DFT results

Q: What does RPBE ΔSCF on r2SCAN+rVV10 geometries give for an F atom (bonded to W; F-W 1.84 Å; one of 2 alike) of intact adsorbed WF6 on adsorbate-free Al (111) facet (coverage = 0.91/nm2) (remark: not checked against measurements; partly dissociated, with a bond stretched by over 18%; at best metastable, as a reacted form is lower)?
A: The F 1s binding energy shift relative to F bonded to W in gas-phase WF6 (work function of the adsorbate-free surface added) is -4.62 eV.

Task: estimate the PBEsol ΔSCF on r2SCAN+rVV10 geometries result for an F atom (bonded to 2 Ti of the surface) of reacted NF3 (split into NO (with O from the slab, with no bond to the surface) and 3 × F (on Ti)) on hydroxylated anatase TiO2(001) at a terminal OH coverage of 4.7 nm⁻² (coverage = 0.78/nm2) (remark: not checked against measurements; the real surface's full reconstruction is left out; other products may be lower).
Answer: F 1s binding energy shift relative to F bonded to N in gas-phase NF3 -4.39 eV

Task: estimate the RPBE ΔSCF on r2SCAN+rVV10 geometries result for an F atom (in ClF, which has no bond to the surface; bonded to Cl) of reacted ClF3 (split into ClF2 (on Ti) and F (on Ti)) on NH/TiN(111) (1 ML, bulk-continuation N sites) (coverage = 1.08/nm2) (remark: not checked against measurements; an idealized termination; other products may be lower; a charge-transfer final state, so the main line may lie higher).
Answer: ΔEB(F 1s) + Φ(adsorbate-free surface), relative to the average over 3 F bonded to Cl in gaseous ClF3 -6.74 eV

Q: What does PBEsol ΔSCF on r2SCAN+rVV10 geometries give for an F atom (bonded to 3 Ta of the surface; one of 2 alike) of reacted MoF6 (split into F4Mo (on Ta) and 2 × F (on Ta)) on bare Ta(110) (coverage 0.81 per nm²) (remark: not checked against measurements; other products may be lower)?
A: The F 1s binding energy shift relative to F bonded to Mo in gas-phase MoF6 (work function of the adsorbate-free surface added) is -2.85 eV.

Task: estimate the r2SCAN ΔSCF on r2SCAN+rVV10 geometries result for an F atom (bonded to As of the surface) of reacted ClF3 (split into Cl (on As), F (on As) and 2 × F (on Ga)) on bare GaAs(110) (coverage 0.74 per nm²) (remark: not checked against measurements; other products may be lower).
Answer: EB(F 1s) minus mean EB of the 3 F bonded to Cl in gaseous ClF3 -3.99 eV, initial-state contribution to the F 1s core-level shift relative to F bonded to Cl in gaseous ClF3, a mean over 3 such atoms -2.14 eV and fluorine 1s shift, final-state (screening) part, relative to F bonded to Cl in gaseous ClF3, averaged over 3 such atoms -1.85 eV

Q: What does HSE06 ΔSCF on r2SCAN+rVV10 geometries give for an F atom (bonded to Cl, and to Mg of the surface; one of 2 alike) of intact adsorbed ClF3 on bare (100) face of MgO (coverage = 0.71/nm2) (remark: not checked against measurements; at best metastable, as a reacted form is lower; less sure, as electrons probably drifted into a level that the hole pulls down)?
A: The F 1s binding energy shift with respect to the F–Cl (1.71 Å) F of the free ClF3 molecule is -3.18 eV.

Task: estimate the r2SCAN ΔSCF on r2SCAN+rVV10 geometries result for an F atom (in F4P; bonded to P; F-P 1.59 Å; one of 2 alike) of reacted PF5 (split into F4HOP (with OH from the slab, with no bond to the surface) and F (on Al)) on hydroxylated α-Al2O3(0001) surface with 15.3 bridging OH groups per nm² (coverage = 0.73/nm2) (remark: not checked against measurements; other products may be lower).
Answer: EB(F 1s) minus mean EB of the 5 F bonded to P in gaseous PF5 -3.33 eV, initial-state contribution to the F 1s core-level shift relative to F bonded to P in gaseous PF5, a mean over 5 such atoms -2.40 eV and fluorine 1s shift, final-state (screening) part, relative to F bonded to P in gaseous PF5, averaged over 5 such atoms -0.93 eV

Task: estimate the HSE06 ΔSCF on r2SCAN+rVV10 geometries result for an F atom (in C5HF6O2; bonded to C; F-C 1.33 Å; one of 3 alike) of reacted hexafluoroacetylacetone (enol) (split into C5HF6O2 (on Ga and O) and H (on O)) on bare (010)-oriented β-Ga2O3 surface (coverage = 0.73/nm2) (remark: not checked against measurements; the surface is metastable, as it has a lower form; other products may be lower).
Answer: ΔEB(F 1s) vs. F bonded to C in gas-phase Hhfac, mean of 3 alike atoms -0.27 eV

Q: What does r2SCAN ΔSCF on r2SCAN+rVV10 geometries give for an F atom (in F5Mo; bonded to Mo; accepting an H bond from O; one of 4 alike) of reacted MoF6 (split into F5MoO (with O from the slab, on Hf) and F (on Hf)) on hydroxylated m-HfO2(001) at a bridging OH coverage of 7.6 nm⁻² (coverage = 0.95/nm2) (remark: not checked against measurements; other products may be lower)?
A: The F 1s binding energy shift relative to F bonded to Mo in gas-phase MoF6 is -2.47 eV, the F 1s CLS in the initial-state approximation, relative to F bonded to Mo in isolated MoF6 molecules is -1.61 eV and the core-hole screening part of the F 1s CLS relative to F bonded to Mo in an isolated MoF6 molecule is -0.86 eV.

Q: What does r2SCAN ΔSCF on r2SCAN+rVV10 geometries give for an F atom (in F4Ta; bonded to Ta, and to Ti of the surface; one of 2 alike) of reacted TaF5 (split into F4Ta (on Si and Ti) and F (on Ti)) on bare C54-TiSi2(001) (coverage 0.64 per nm²) (remark: not checked against measurements; the thin slab distorts; the surface is metastable, as it has a lower form; other products may be lower)?
A: The ΔEB(F 1s) + Φ(adsorbate-free surface), relative to the average over 5 F bonded to Ta in gaseous TaF5 is -4.11 eV, the initial-state part of the F 1s shift (relative to F bonded to Ta in gaseous TaF5, a mean over 5 such atoms, after adding the adsorbate-free surface's work function) is -1.27 eV and the final-state (screening) part of the F 1s shift (relative to F bonded to Ta in gaseous TaF5, a mean over 5 such atoms, after adding the adsorbate-free surface's work function) is -2.84 eV.

Task: estimate the PBEsol ΔSCF on r2SCAN+rVV10 geometries result for an F atom (bonded to Si of the surface; one of 3 alike) of reacted NF3 (split into N (on Si) and 3 × F (on Si)) on NH2- and H-passivated Si(100)-2×1 (one of each per dimer, NH2 lining one side of the row and H the other) (coverage = 0.85/nm2) (remark: not checked against measurements; other products may be lower).
Answer: F 1s binding energy shift relative to F bonded to N in gas-phase NF3 -4.53 eV

Task: estimate the HSE06 ΔSCF on r2SCAN geometries result for a F–Al defect pair (F_{C}–Al_{Si}) in 4H-silicon carbide (4H polytype, charge +2, on the C site with 4 Si at 1.89 Å and the Si site with 4 C at 1.89 to 1.90 Å, atom: F with 2 Si at 1.89 to 2.35 Å and 1 Al at 2.02 Å, part of the defect) (remark: such values missed their lab check, which had only other elements).
Answer: F 1s XPS chemical shift vs. F on the C site (q = +1) 0.73 eV

Task: estimate the HSE06 ΔSCF on r2SCAN+rVV10 geometries result for an F atom (bonded to In of the surface) of the adsorbed product of the step WF6 → WF5* + F* on bare (110) face of InP (coverage = 0.68/nm2) (remark: not checked against measurements; the product may have lower forms).
Answer: F 1s binding energy shift relative to F bonded to W in gas-phase WF6 -6.13 eV

Q: What does RPBE ΔSCF on r2SCAN+rVV10 geometries give for an F atom (bonded to 3 Rh of the surface) of the adsorbed product of the step WF6 → WF5* + F* on adsorbate-free Rh (111) facet (coverage = 1.01/nm2) (remark: not checked against measurements; the product may have lower forms)?
A: The F 1s binding energy shift relative to F bonded to W in gas-phase WF6 (work function of the adsorbate-free surface added) is -5.51 eV.

Q: What does PBEsol ΔSCF on r2SCAN+rVV10 geometries give for an F atom (bonded to Cl) of intact adsorbed ClF3 on clean monoclinic ZrO2(-111) slab (coverage = 0.75/nm2) (remark: not checked against measurements; at best metastable, as a reacted form is lower; less sure, as electrons probably drifted into a level that the hole pulls down)?
A: The F 1s core-level shift relative to F bonded to Cl in gas-phase ClF3 (heavy-atom neighbor at 1.61 Å) is -5.28 eV.

Task: estimate the r2SCAN ΔSCF on r2SCAN+rVV10 geometries result for an F atom (bonded to Ta of the surface) of reacted CF3 (split into CF2 (on Ta) and F (on Ta)) on adsorbate-free cubic-phase TaN(100) with structural distortion (coverage = 0.65/nm2) (remark: not checked against measurements; the thin slab distorts; the surface is metastable, as it has a lower form; the slab is probably too thin, so it may be 0.4 eV off; other products may be lower).
Answer: F 1s binding energy shift relative to F bonded to H in gas-phase HF (work function of the adsorbate-free surface added) -6.77 eV, F 1s BE shift, initial-state part (adsorbate-free surface WF added, reference: F bonded to H in gas-phase HF) -1.78 eV and F 1s BE shift due to final-state effects, referenced to F bound to H in HF vapor (WF of the adsorbate-free surface added to the BE) -4.99 eV

Q: What does r2SCAN ΔSCF give for an Y–F defect pair (Y_{Ge}–F_{O}) in α-quartz germanium dioxide (charge -2, atom: F with 1 Ge at 1.97 Å, 1 Y at 2.23 Å and 3 O at 2.44 to 2.51 Å, part of the defect) (remark: such values missed their lab check, which had only other elements)?
A: The F 1s XPS chemical shift vs. F on the O site (q = +1) is -4.71 eV, the initial-state contribution to the F 1s core-level shift relative to substitutional F on the O site in charge state +1 is -4.70 eV and the F 1s XPS shift due to final-state effects (referenced to fluorine substituting for oxygen in the +1 charge state) is -0.01 eV.